Crystal & System & Method & Remark & Ionic polarization calculated from formal charges [μC cm⁻²] \\
\hline
a (100) superlattice of rutile TiO2 and ZrO2 & 2 and 1 cation planes in turn, stress-free, space group Pnn2, the ideal rutile cell's axes & r2SCAN+rVV10 & not checked against measurements; the rutile cell can't hold a distortion that may lower it; the cell is polar, so this may be a frozen ferroelectric's response; undoped rutile TiO2 comes out much too soft & 21.4 \\
rutile TiO2–SiO2 with (110) superlattice ordering & 1 and 1 cation planes in turn, stress-free, space group Pmm2, the ideal rutile cell's axes a ≤ b & LDA & not checked against measurements; the cell is polar, so this may be a frozen ferroelectric's response; undoped rutile TiO2 comes out much too soft & 7.5 \\
perovskite (SrTiO3)_8 containing 3 substitutional Sn at Ti positions & one quasi-random cell, stress-free, space group P1, pseudocubic axes a ≤ b ≤ c & LDA & not checked against measurements; functionals disagree on how polar it is; the cell is polar, so this may be a frozen ferroelectric's response; omits the quantum motion that keeps real SrTiO3 non-polar; includes local shifts around the defects & 3.8 \\
rutile TiO2 supercell (16 formula units) containing 1 interstitial H plus 1 Al substituting for Ti & lowest arrangement found, stress-free, space group P1, the ideal rutile cell's axes a ≤ b & PBEsol & not checked against measurements; the rutile cell can't hold a distortion that may lower it; the cell is polar, so this may be a frozen ferroelectric's response; undoped rutile TiO2 comes out much too soft; includes local shifts around the defects & 6.6 \\
Y-doped rutile TiO2 with 2 Y replacing Ti and 1 O vacancy per 8 formula units & lowest arrangement found, (101) film clamped to the lattice of IrO2, space group P1, the ideal rutile cell's axes & PBEsol & not checked against measurements; the rutile cell is partly reconstructed; the cell is polar, so this may be a frozen ferroelectric's response; undoped rutile TiO2 comes out much too soft; includes local shifts around the defects & 30.5 \\
perovskite SrTiO3 with 3 Ba for Sr in 4 formula units & lowest arrangement found, (110) film at 0% biaxial strain, space group Pm, pseudocubic axes a ≤ b & r2SCAN+rVV10 & not checked against measurements; for one orientation of the dopants; the cell is polar, so this may be a frozen ferroelectric's response; omits the quantum motion that keeps real SrTiO3 non-polar; includes local shifts around the defects & 21.4 \\
perovskite SrTiO3 with 1 Hf for Ti in 4 formula units & (001) film at +2% biaxial strain, space group P1, pseudocubic axes a ≤ b & r2SCAN+rVV10 & not checked against measurements; for one orientation of the dopants; the cell is polar, so this may be a frozen ferroelectric's response; omits the quantum motion that keeps real SrTiO3 non-polar; includes local shifts around the defects & 19.9 \\
Hf-doped rutile TiO2 (1 Hf replacing Ti in 8 formula units) & (110) film clamped to the lattice of IrO2, space group Imm2, the ideal rutile cell's axes a ≤ b & r2SCAN+rVV10 & not checked against measurements; functionals give different space groups; for one orientation of the dopants; the cell is polar, so this may be a frozen ferroelectric's response; undoped rutile TiO2 comes out much too soft; includes local shifts around the defects & 25.8 \\
rutile-phase TiO2 & (111) film at +0.5% biaxial strain, space group C2/m, the ideal rutile cell's axes a ≤ b & LDA & not checked against measurements; undoped rutile TiO2 comes out much too soft & 0.0 \\
B-doped rutile TiO2 with 2 B replacing Ti and 1 O vacancy per 16 formula units & lowest arrangement found, stress-free, space group P1, the ideal rutile cell's axes a ≤ b & r2SCAN+rVV10 & not checked against measurements; the cell is polar, so this may be a frozen ferroelectric's response; undoped rutile TiO2 comes out much too soft; includes local shifts around the defects & 26.9 \\
BaTiO3 perovskite & stress-free, space group R3m, pseudocubic axes a ≤ b ≤ c & PBEsol & not checked against measurements; the cell is polar, so this may be a frozen ferroelectric's response & 22.7 \\
perovskite (CaTiO3)_8 containing 4 substitutional Zr at Ti positions & one quasi-random cell, stress-free, space group P1, pseudocubic axes a ≤ b ≤ c & r2SCAN+rVV10 & not checked against measurements; the cell is polar, so this may be a frozen ferroelectric's response; includes local shifts around the defects & 8.3 \\
(Ga, F) co-substituted perovskite SrTiO3 (1 Ga on Ti sites and 1 F on O sites per 4 formula units) & lowest arrangement found, stress-free, space group Pm, pseudocubic axes a ≤ b ≤ c & PBEsol & not checked against measurements; the cell is polar, so this may be a frozen ferroelectric's response; omits the quantum motion that keeps real SrTiO3 non-polar; includes local shifts around the defects & 10.7 \\
SrTiO3 perovskite & (001) film at -2% biaxial strain, space group I4cm, pseudocubic axes a ≤ b & LDA & not checked against measurements; the cell is polar, so this may be a frozen ferroelectric's response; omits the quantum motion that keeps real SrTiO3 non-polar & 11.5 \\
rutile TiO2 supercell (8 formula units) with 1 Dy substituting for Ti and 1 F for O & lowest arrangement found, stress-free, space group Cm, the ideal rutile cell's axes a ≤ b & LDA & not checked against measurements; the cell is polar, so this may be a frozen ferroelectric's response; its symmetry isn't settled; undoped rutile TiO2 comes out much too soft; includes local shifts around the defects & 11.1 \\
anatase TiO2 co-doped with 1 Lu on Ti and 1 F on O sites per 8 formula units & lowest arrangement found, stress-free, space group Cmm2, the ideal anatase cell's axes a ≤ b & PBEsol & not checked against measurements; the cell is polar, so this may be a frozen ferroelectric's response; includes local shifts around the defects & 4.6 \\
vacancy-containing CaTiO3 perovskite (1 Ca-site and 1 O-site vacancy in 8 formula units) & lowest arrangement found, stress-free, space group P1, pseudocubic axes a ≤ b ≤ c & r2SCAN+rVV10 & not checked against measurements; functionals give different space groups; the cell is polar, so this may be a frozen ferroelectric's response; includes local shifts around the defects & 17.9 \\
CaTiO3 perovskite & (111) film at 0% biaxial strain, space group Pnma, pseudocubic axes a ≤ b ≤ c & r2SCAN+rVV10 & not checked against measurements; functionals disagree on whether it's polar; its symmetry isn't settled & 0.0 \\
KNbO3 perovskite & (001) film at -2% biaxial strain, space group P4mm, pseudocubic axes a ≤ b & LDA & not checked against measurements; the cell is polar, so this may be a frozen ferroelectric's response & 27.2 \\
defective SrTiO3 in the perovskite structure with 1 Sr vacancy and 2 Ti-site Nb per 4 f.u. & lowest arrangement found, stress-free, space group C2, pseudocubic axes a ≤ b ≤ c & PBEsol & not checked against measurements; the cell is polar, so this may be a frozen ferroelectric's response; omits the quantum motion that keeps real SrTiO3 non-polar; includes local shifts around the defects & 15.0 \\
rutile-phase TiO2 & (110) film strained 50% of the way to the lattice of IrO2, space group Cmm2, the ideal rutile cell's axes a ≤ b & r2SCAN+rVV10 & not checked against measurements; the cell is polar, so this may be a frozen ferroelectric's response; undoped rutile TiO2 comes out much too soft & 22.4 \\
perovskite SrTiO3 with 1 Y for Ti and 1 Ta for Ti in 4 formula units & lowest arrangement found, stress-free, space group P1, pseudocubic axes a ≤ b ≤ c & PBEsol & not checked against measurements; the cell is polar, so this may be a frozen ferroelectric's response; omits the quantum motion that keeps real SrTiO3 non-polar; includes local shifts around the defects & 21.0 \\
rutile-phase TiO2 & (101) film clamped to the lattice of SnO2, space group Pc, the ideal rutile cell's axes & PBEsol & not checked against measurements; the cell is polar, so this may be a frozen ferroelectric's response; undoped rutile TiO2 comes out much too soft & 36.8 \\
rutile TiO2–ZrO2 with (100) superlattice ordering & 3 and 1 cation planes in turn, stress-free, space group P2, the ideal rutile cell's axes & PBEsol & not checked against measurements; the cell is polar, so this may be a frozen ferroelectric's response; undoped rutile TiO2 comes out much too soft & 23.6 \\